yttrium scandium gallium nitride YScGaN₃ (space group P3m1, trigonal); MACE-MPA-0 (machine-learned potential); lowest optical phonon frequency at Γ (imaginary shown as negative) 63.06 cm^-1
33R-carborundum, uniaxial strain ∥ [0001]: +1.6%; AM05; hole effective mass (harmonic mean over directions) 0.706 mₑ; vs measured: unstrained SiC (α, hexagonal, P63mc): hole mass 1 m_e